Simulation summary

Ti₃Zr₂N₅ (R3̄m, no. 166), under 6 GPa pressure by DFT-PBEsol => mean atomic volume 10.1 Å3/atom